DFT results

When Si on Hf's site in HfO2 (Pca21) (charge +1, spin 1/2, about C1 symmetry, nucleus: Hf with 7 O at 2.10 to 2.24 Å, 3.62 Å from the atom with the most spin) is calculated with r2SCAN on HSE06 geometries (remark: the electron may be partly the host's own), the net spin on the atom (in its Voronoi cell) is -0.001 electrons.
When the reaction 5/4 Mo3Si(s) + MoF5(g) → 19/4 Mo(s) + 5/4 SiF4(g) is calculated with optB88-vdW//rev-vdW-DF2 (remark: this method missed its lab check, putting depositions too far uphill), the electronic reaction energy is -4.18 eV, the reaction free energy with each gas at 1 bar (200 °C) is -4.08 eV, the reaction free energy with each gas at 1 bar (300 °C) is -4.06 eV and the reaction free energy with each gas at 1 bar (400 °C) is -4.05 eV.
When MeOH adsorbed on α-cristobalite SiO2(101) with 4.9 Si-CH3 per nm² (coverage 0.61 per nm², intact) is calculated with r2SCAN+rVV10 (remark: not checked against measurements), the adsorption energy (negative if bound) is -0.40 eV.
When the gas-phase reaction Ru(acac)3 + HF → RuF(acac)2 + Hacac (acac: acetylacetonato) is calculated with PBE0-D3(BJ), the magnitude of the transition state's imaginary frequency is 154 cm-1, the F-H distance in the transition state (breaking bond) is 0.983 Å, the Ru-O distance in the transition state (breaking bond) is 2.775 Å, the O-H distance in the transition state (forming bond) is 1.397 Å and the Ru-F distance in the transition state (forming bond) is 2.448 Å.
We ran DFT-r2SCAN on an O atom (bonded to 2 In and 2 Zn; 2.88 Å from the defect) at an O vacancy (charge 0; the missing O was bonded to 1 In, 1 Ga and 2 Zn; nearest metals Zn at 1.8 Å, Ga at 1.9 Å, In at 2.0 Å, Zn at 2.5 Å and Zn at 3.7 Å) in a-InGaZnO₄ cooled at a rate of 270 × 10¹² K/s (remark: such values missed their lab check; a learned potential made the glass) and found that its quadrupole coupling C_Q of ¹⁷O is 1.97 MHz and its field-gradient asymmetry η is 0.53.
We ran transition-state theory on r2SCAN+rVV10 on the reaction Ru(tmm)(CO)3 → Ru(tmm)(CO)2* + CO* (Ru(tmm)(CO)3 = tricarbonyl(trimethylenemethane)ruthenium) at a full inhibitor layer of 1-octanethiol (bound by OctSH → C8H17S* + ½ H2; 6.1 per nm²), less one molecule per cell, on clean Cu(111) surface (10 Pa gas pressure, 1.48 nm² cell) (remark: not checked against measurements; a higher saddle may lie on the way; an unconfirmed saddle; the inhibitors move aside, over an unknown barrier; with estimated vibrations) and found that its log10 of the prefactor of the reaction from the adsorbed state in s⁻¹ (250 °C) is 13.0 and its log10 of the rate constant of the reaction from the adsorbed state in s⁻¹ (250 °C) is -15.2.
We ran B2GP-PLYP-D3(BJ)//ωB97X-D3(BJ) on gaseous [GaBr3]2 (name: gallium tribromide dimer) (remark: not checked against measurements) and found that its adiabatic ionization energy is 9.51 eV, its vertical electron affinity is 0.97 eV, its adiabatic electron affinity (the anion is rearranged) is 2.41 eV and its anion vertical detachment energy (the anion is rearranged) is 4.69 eV.
We ran RPBE on O at the asymmetric 35.4° grain boundary (1 -4 1)/(-11 -4 5) (Σ27) in bcc Mo (lowest arrangement found, 6.33 solute atoms per nm²) (remark: not checked against measurements; the solute changed the boundary's structure) and found that its segregation energy from its most stable site in bulk Mo (negative if bound) (mean per solute atom) is -2.77 eV.
We ran B2GP-PLYP-D3(BJ)//ωB97X-D3(BJ) on the SiCl⁺ + NH₂ + 2e⁻ channel in electron ionization of gas-phase SiCl(NH₂) (remark: not checked against measurements) and found that its thermochemical threshold energy at 0 K is 11.73 eV.
When C-covered θ-CuAl₂(001) surface with Al termination (atomic C adlayer) (1.46 nm² surface supercell) is calculated with optB88-vdW//rev-vdW-DF2 (remark: not checked against measurements; the surface itself rearranges; at best metastable in rev-vdW-DF2), the mean formation energy per adsorbate (12.3 per nm², against CH4(g) and H2(g)) is 2.12 eV.
We ran r2SCAN+SOC on ScPtGa (No. 62) (r2SCAN-relaxed structure, b < a < c) and found that its ballistic conductance per area (across the (111) plane) is 0.537 ×10¹⁵ S/m².
When an O atom (bonded to 2 Ga and 1 Zn at 1.85 to 1.92 Å) (the 2nd highest in coupling of 3 such) in amorphous In-Ga-Zn oxide (In:Ga:Zn = 1:3:2) (defect-free, quenched sample 7) is calculated with DFT-r2SCAN (remark: such values missed their lab check; a learned potential made the glass), the quadrupole coupling C_Q of ¹⁷O is 4.27 MHz and the field-gradient asymmetry η is 0.19.
When the gas-phase reaction WOF4(py) → WOF4 + pyridine (py: pyridine) is calculated with PBE0-D3(BJ) (remark: this method missed its lab check), the bond dissociation enthalpy at 298 K is 107.6 kJ/mol and the reaction entropy at 298 K and 1 bar is 166 J/(mol K).
When the reaction Si-O + H2 → Si-H + H-O of one molecule with one Si-O bond in P2O5-SiO2 glass with an atomic ratio Si:P of 8:1 (model composition Si₃₂P₄O₇₄) (single 1.63 Å bond picked for low TS energy, attacked Si 4-fold coordinated by O, leaving O 2-fold coordinated by Si, bond angle at that O 132°) is calculated with r2SCAN+rVV10 (remark: this method missed its lab check on reaction energies; the glass is a bond-switching model), the reaction energy (from the free gas and the empty glass, negative if favourable) is 0.79 eV.
When F bound to a monovacancy in Ag (No. 225) (F adjacent to 12 Ag) is calculated with DFT-r2SCAN (remark: rough, from a coarse k-mesh), the relaxation volume is -5.5 Å³.
We ran PBE0-D3(BJ)//ωB97X-D3(BJ) on the gas-phase dissociative electron attachment e⁻ + GeHFCl2 → GeHCl2 + F⁻ (remark: not checked against measurements) and found that its thermochemical threshold energy at 0 K is 1.88 eV.
When CH3CHCHC adsorbed on Rh(211) is calculated with rev-vdW-DF2 (remark: this method missed its lab check), the formation energy (against CH4(g) and H2(g)) is 2.54 eV.
When wurtzite Al0.75Sc0.25N with Lu on 4.17% of the cation sites (stress-free, one quasi-random Al34Sc12Lu2N48 cell) is calculated with r2SCAN+rVV10, the effective coordination number of Al is 4.0, the mean bond length of Al is 1.904 Å, the effective coordination number of Sc is 4.0, the mean bond length of Sc is 2.078 Å, the effective coordination number of Lu is 4.0 and the mean bond length of Lu is 2.149 Å.
When the gas-phase ligand exchange TaF5 + AlI3 → TaF4I + AlFI2 is calculated with collision-limit rate theory on PBE0-D3(BJ)//ωB97X-D3(BJ) (remark: not checked against measurements; no saddle was found, and the real rate may be far lower), the log10 of an upper bound on the rate constant in cm³ molecule⁻¹ s⁻¹ (100 °C, high-pressure limit) is -11.3, the log10 of an upper bound on the rate constant in cm³ molecule⁻¹ s⁻¹ (200 °C, high-pressure limit) is -10.7, the log10 of an upper bound on the rate constant in cm³ molecule⁻¹ s⁻¹ (300 °C, high-pressure limit) is -10.4 and the log10 of an upper bound on the rate constant in cm³ molecule⁻¹ s⁻¹ (400 °C, high-pressure limit) is -10.1.
When the reaction SiHBr3* → SiHBr2* + Br* on Si-terminated hexagonal MoSi2(10-11) is calculated with harmonic transition-state theory on RPBE//rev-vdW-DF2 (remark: the saddle is mainly another motion than the bond's breaking; further bonds break past the saddle), the log10 of the reaction probability per collision from the gas (300 °C) is -12.0.
We ran r2SCAN-D4//PBE0-D3(BJ) on the gas-phase reaction SeH(SH) → Se + H2S (remark: not checked against measurements; the saddle lies below the separated products; the products need a change of spin) and found that its activation enthalpy at 298 K (one step) is 152.1 kJ/mol.
We ran PBE0-D3(BJ) on the gas-phase reaction ReBr4 → ReBr3 + Br (remark: a ground state's spin is unsure) and found that its Re-Br distance to the leaving ligand in the reactant is 2.370 Å, its total Wiberg-Mayer bond order to the leaving ligand is 0.99, its relaxed force constant of the bond that breaks is 228 N/m, its Bader charge on the leaving ligand in the reactant is -0.36 e and its electronic dissociation energy to unrelaxed fragments is 315 kJ/mol.
We ran DD-RSH-CAM on Cd on Sn's site in rutile SnO2 (P42/mnm) (remark: a charge may not be stable; the host's gap may be too wide) and found that its transition level above valence band (0/-1) is 1.70 eV, its transition level below conduction band (0/-1) is 2.45 eV, its transition level above valence band (-1/-2) is 1.91 eV and its transition level below conduction band (-1/-2) is 2.23 eV.
We ran r2SCAN+rVV10 on one HF molecule in porous organosilicate glass (SiCOH) with two methyl groups to three Si (modelled as Si27C18O45H54) (at one cell's bottleneck, centred 2.56 Å from the nearest atom of the undisturbed glass, closest contact H to H 1.92 Å) (remark: not checked against measurements; the glass is a bond-switching model; a lower path may be missing) and found that its barrier to permeation (highest point of the easiest path through the glass, relative to the free gas) is -0.19 eV, its barrier to diffusion (highest point of the easiest path through the glass, relative to the lowest site) is 0.36 eV and its zero-point correction to the barrier to permeation is 0.03 eV.
We ran rev-vdW-DF2//r2SCAN+rVV10 on In(NMe2)3 adsorbed on hydroxylated β-Ga2O3(010), with 5.8 terminal OH and 5.8 bridging OH per nm² (coverage 0.73 per nm², intact) (remark: not checked against measurements; counts from the monomer, though the vapour can be largely dimers; at best metastable, as a reacted form is lower in r2SCAN+rVV10; a bond of the surface opens) and found that its adsorption energy (negative if bound) is -2.13 eV.
We ran optB88-vdW//rev-vdW-DF2 on H loss from adsorbed Mo(NH₂)Cl₂ to give Mo(NH)Cl₂* and H* on β-Mo₂N(001) with Mo/N termination (remark: this method puts whole depositions too far uphill) and found that its reaction energy (each species adsorbed separately) is 0.14 eV.
When the gas-phase reaction Al(CH3O)Cl2 → AlCl2 + CH3O is calculated with optB88-vdW//PBE0-D3(BJ) (remark: not checked against measurements), the reaction enthalpy at 298 K is 438.9 kJ/mol.
When the reaction TiCpNCl2* → TiCpNCl* + Cl* on N/Ti-terminated TiN(100) is calculated with harmonic transition-state theory on RPBE//rev-vdW-DF2, the log10 of the forward rate constant in s⁻¹ (200 °C) is 3.1, the log10 of the forward rate constant in s⁻¹ (300 °C) is 4.6, the log10 of the forward rate constant in s⁻¹ (400 °C) is 5.7 and the log10 of the backward rate constant in s⁻¹ (300 °C, per site at unit coverages) is 6.6.
When an F atom (bonded to C; one of 3 alike) of intact adsorbed CF3COOH on hydroxylated α-Al2O3(0001), with 15.3 bridging OH per nm² (coverage 0.73 per nm²) is calculated with r2SCAN ΔSCF on r2SCAN+rVV10 geometries (remark: not checked against measurements; partly dissociated, with a bond stretched by over 18%), the core-level F 1s binding-energy shift (relative to F bonded to C in gaseous CF3COOH) is -1.93 eV, the initial-state part of the F 1s shift (relative to F bonded to C in gaseous CF3COOH) is -1.25 eV and the final-state (screening) part of the F 1s shift (relative to F bonded to C in gaseous CF3COOH) is -0.68 eV.
We ran PBE0-D3(BJ)//ωB97X-D3(BJ) on the EI fragmentation Fe(CO)₄(OH₂) + e⁻ → [H₂O]⁺ + Fe(CO)₄ + 2e⁻ (gas phase) (remark: not checked against measurements; the double hybrid and the other functionals disagree; a ground state's spin is unsure) and found that its thermochemical threshold energy at 0 K is 12.69 eV.
We ran scalar-relativistic Hartree-Fock on a free pair of neutral niobium and mercury atoms (state: lowest found, energy reference: free atoms) (remark: not checked against measurements) and found that its interaction energy (2.4 Å apart) is 1.547 eV, its interaction energy (2.6 Å apart) is 0.727 eV and its interaction energy (2.8 Å apart) is 0.326 eV.
When a free pair of neutral rubidium and tungsten atoms (lowest electronic state found, unrestricted calculation) is calculated with scalar-relativistic Hartree-Fock (remark: unlike r2SCAN's), the net number of unpaired spins (0.35 Å apart) is 1, the net number of unpaired spins (1.2 Å apart) is 3, the net number of unpaired spins (1.5 Å apart) is 5 and the net number of unpaired spins (1.6 Å apart) is 5.